Simulation summary

Within CCSD(T)//ωB97X-D3(BJ), the gas-phase reaction SiCl3(CH2CH2CH3) + SiH3OH → SiCl2(OSiH3)(CH2CH2CH3) + HCl (second reactant: a molecular model of a lone silanol, in its smallest model; surface modeled: silica) (remark: not checked against measurements) is found to have a reaction enthalpy at 298 K of -38.5 kJ/mol.

the gas-phase reaction Al(N(CH3)2)(C2H5)2 → Al(N(CH3)2)(C2H5) + C2H5 was studied in ωB97M(2)//PBE0-D3(BJ) (remark: not checked against measurements), where its reaction enthalpy at 298 K equals 326.5 kJ/mol.

Within optB88-vdW//PBE0-D3(BJ), the gas-phase reaction SiCl3CH2CHCH2 → CH2CHCH2 + SiCl3 (remark: not checked against measurements) is found to have a reaction enthalpy at 298 K of 287.1 kJ/mol.

the gas-phase reaction SiMe3(OEt) + H2O → SiMe2(OH)(OEt) + CH4 was studied in ωB97M-V//PBE0-D3(BJ), where its reaction enthalpy at 298 K equals -113.1 kJ/mol, its Gibbs energy of reaction at 298 K and 1 bar equals -111 kJ/mol, its Gibbs energy of reaction at 500 K and 1 bar equals -109 kJ/mol and its Gibbs energy of reaction at 700 K and 1 bar equals -108 kJ/mol.

the gas-phase reaction Mo(N(CH3)2)4 + cyclo[CH2SiH2CH2SiH2] → Mo(CH2SiH2CH2SiH2N(CH3)2)(N(CH3)2)3 (second reactant: a molecular model of a carbosilane ring of two Si; surface modeled: a low-k organosilicate) was studied in PBE0-D3(BJ)//ωB97X-D3(BJ) (remark: not checked against measurements), where its reaction enthalpy at 298 K equals -61.8 kJ/mol.

the gas-phase reaction SeH(OEt) → SeH(OH) + C2H4 was studied in PBE0-D3(BJ) (remark: not checked against measurements), where its reaction enthalpy at 298 K equals 79.8 kJ/mol and its reaction entropy at 298 K and 1 bar equals 153 J/(mol K).

the gas-phase reaction Al(OMe)3 + H2S → Al(OMe)2(SH) + MeOH was studied in PBE0-D3(BJ) (remark: not checked against measurements), where its reaction enthalpy at 298 K equals 13.9 kJ/mol and its reaction entropy at 298 K and 1 bar equals 19 J/(mol K).

Within PBE0-D3(BJ), the gas-phase reaction Sb(iBu)3 → SbH(iBu)2 + Me2C=CH2 (remark: not checked against measurements) is found to have a reaction enthalpy at 298 K of 99.5 kJ/mol and a reaction entropy at 298 K and 1 bar of 187 J/(mol K).

Within ωB97M-V//ωB97X-D3(BJ), the exchange reaction TaI₅(g) + AlH₃(g) → TaHI₄(g) + AlH₂I(g) (remark: not checked against measurements) is found to have a reaction enthalpy at 298 K of -62.2 kJ/mol, a Gibbs energy of reaction at 100 °C and 1 bar of -73.7 kJ/mol, a Gibbs energy of reaction at 200 °C and 1 bar of -77.1 kJ/mol, a Gibbs energy of reaction at 300 °C and 1 bar of -80.7 kJ/mol and a Gibbs energy of reaction at 400 °C and 1 bar of -84.2 kJ/mol.

Within rev-vdW-DF2//PBE0-D3(BJ), the gas-phase reaction BH3 → BH2 + H (remark: not checked against measurements) is found to have a reaction enthalpy at 298 K of 434.8 kJ/mol.

the gas-phase reaction InF3 + H2O → InF2(OH) + HF was studied in r²SCAN-D4//PBE0-D3(BJ) (remark: not checked against measurements), where its reaction enthalpy at 298 K equals 21.7 kJ/mol.

the gas-phase reaction SeBr2 + H2O → SeBr(OH) + HBr was studied in ωB97M(2)//PBE0-D3(BJ) (remark: not checked against measurements), where its reaction enthalpy at 298 K equals 59.2 kJ/mol.

Within r²SCAN-D4//PBE0-D3(BJ), the gas-phase reaction AlH(CH3)Br → AlHBr + CH3 (remark: not checked against measurements) is found to have a reaction enthalpy at 298 K of 317.2 kJ/mol.

Within r²SCAN-D4//PBE0-D3(BJ), the gas-phase reaction CH3N(CH3)CH2CHCH2 → N(CH3)2 + CH2CHCH2 (remark: not checked against measurements) is found to have a reaction enthalpy at 298 K of 221.7 kJ/mol.

Within CCSD(T)//ωB97X-D3(BJ), the protonolysis reaction AlF₃(g) + CH₃OH(g) → Al(CH₃O)F₂(g) + HF(g) is found to have a reaction enthalpy at 298 K of 42.6 kJ/mol.

Within PBE0-D3(BJ)//ωB97X-D3(BJ), the gas-phase ligand exchange GeH4 + Al(CH3)3 → GeH3CH3 + AlH(CH3)2 (remark: not checked against measurements) is found to have a reaction enthalpy at 298 K of 16.4 kJ/mol.

the gas-phase reaction Cu(dmap)2 → Cu(CH3N(CH3)CH2CHO)(dmap) + CH3 (dmap: 1-dimethylamino-2-propoxide) was studied in ωB97M-V//PBE0-D3(BJ) (remark: not checked against measurements; a species has a lower, rearranged form), where its reaction enthalpy at 298 K equals 278.9 kJ/mol.

Within RPBE//PBE0-D3(BJ), the gas-phase reaction Sc(MeCp)3 → Sc(MeCp)2 + MeCp (remark: not checked against measurements) is found to have a reaction enthalpy at 298 K of 196.6 kJ/mol.

the homogeneous gas-phase silylation step MoO₂F₂ + Si₂H₆ → MoO₂(SiH₃)F + SiH₃F was studied in PW6B95-D3(BJ)//ωB97X-D3(BJ) (remark: not checked against measurements; a species has a lower, rearranged form), where its reaction enthalpy at 298 K equals -16.4 kJ/mol.

Within r²SCAN-D4//PBE0-D3(BJ), the gas-phase reaction Al(N(CH3)2)2(hfac) → AlH(N(CH3)2)(hfac) + CH3NCH2 (hfac: hexafluoroacetylacetonate) (remark: not checked against measurements) is found to have a reaction enthalpy at 298 K of 171.7 kJ/mol.

Within PW6B95-D3(BJ)//ωB97X-D3(BJ), the gas-phase reaction Al(CH3CH(CH3)O)(CH3)2 + HOSiH2OSiH2OH → Al(OSiH2OSiH2OH)(CH3CH(CH3)O)(CH3) + CH4 (second reactant: a molecular model of a pair of neighbouring silanols; surface modeled: silica) (remark: not checked against measurements; the new group bends back onto the metal, which a surface may not allow) is found to have a reaction enthalpy at 298 K of -237.2 kJ/mol.

Within ωB97M-V//PBE0-D3(BJ), the gas-phase reaction CH2CHCHCCCH2 → CH2CHCCCCH + H2 (remark: not checked against measurements) is found to have a reaction enthalpy at 298 K of 148.6 kJ/mol.

Within ωB97M-V//ωB97X-D3(BJ), the gas-phase reaction HfCp2Cl2 + B(OH)(OSiH3)2 → Hf(OB(OSiH3)2)Cp2Cl + HCl (second reactant: a molecular model of boron's hydroxyl; surface modeled: silica) (remark: not checked against measurements) is found to have a reaction enthalpy at 298 K of 17.1 kJ/mol, a Gibbs energy of reaction at 100 °C and 1 bar of 30.4 kJ/mol, a Gibbs energy of reaction at 200 °C and 1 bar of 34.9 kJ/mol, a Gibbs energy of reaction at 300 °C and 1 bar of 39.4 kJ/mol and a Gibbs energy of reaction at 400 °C and 1 bar of 44.0 kJ/mol.

the gas-phase reaction Hdmpd → CH3C(CH3)CHCCH2 + CH3 (Hdmpd: 2,4-dimethyl-1,3-pentadiene, dmpd: 2,4-dimethylpentadienyl) was studied in RPBE//PBE0-D3(BJ), where its reaction enthalpy at 298 K equals 305.8 kJ/mol.

Within CCSD(T)//PBE0-D3(BJ), the gas-phase reaction Ti(C6H6)2 → Ti(C6H6) + C6H6 (remark: not checked against measurements; the program warned about an electronic state; a ground state's spin is unsure) is found to have a reaction enthalpy at 298 K of 392.8 kJ/mol.

the gas-phase reaction GaEt3 + H2O → GaEt2(OH) + C2H6 was studied in PBE0-D3(BJ) (remark: not checked against measurements), where its reaction enthalpy at 298 K equals -85.8 kJ/mol and its reaction entropy at 298 K and 1 bar equals 5 J/(mol K).

the gas-phase reaction SnH3Cl → SnH2 + HCl was studied in ωB97M(2)//PBE0-D3(BJ) (remark: not checked against measurements), where its reaction enthalpy at 298 K equals 163.8 kJ/mol.

Within rev-vdW-DF2//PBE0-D3(BJ), the gas-phase reaction Al(CH3CH(CH2)CH3)2(CH2CHCH2) → Al(CH3CH(CH2)CH3)(CH2CHCH2)(CH3CHCH2) + CH3 (remark: not checked against measurements) is found to have a reaction enthalpy at 298 K of 309.5 kJ/mol.

Within CCSD(T)//PBE0-D3(BJ), the gas-phase reaction BH2I → BHI + H (remark: not checked against measurements) is found to have a reaction enthalpy at 298 K of 431.7 kJ/mol.

the gas-phase abstraction RhCl(PF3)2 + SiCl3 → Rh(PF3)2 + SiCl4 was studied in r²SCAN-D4//ωB97X-D3(BJ) (remark: the same calculation in ωB97M-V missed its lab check on transition metals' reaction enthalpies), where its reaction enthalpy at 298 K equals -70.4 kJ/mol.

Within PW6B95-D3(BJ)//ωB97X-D3(BJ), the gas-phase reaction Al(CH3CH(CH3)O)(CH3)2 + Si(NH2)4 → Al(NHSi(NH2)3)(CH3)2 + CH3CH(CH3)OH (second reactant: a molecular model of an amino group; surface modeled: silicon nitride) (remark: not checked against measurements; the new group bends back onto the metal, which a surface may not allow) is found to have a reaction enthalpy at 298 K of -16.3 kJ/mol.

Within ωB97M-V//PBE0-D3(BJ), the gas-phase reaction VCp2 + HF → VCpF + CpH (remark: not checked against measurements) is found to have a reaction enthalpy at 298 K of 75.2 kJ/mol, a Gibbs energy of reaction at 298 K and 1 bar of 60 kJ/mol, a Gibbs energy of reaction at 500 K and 1 bar of 51 kJ/mol and a Gibbs energy of reaction at 700 K and 1 bar of 41 kJ/mol.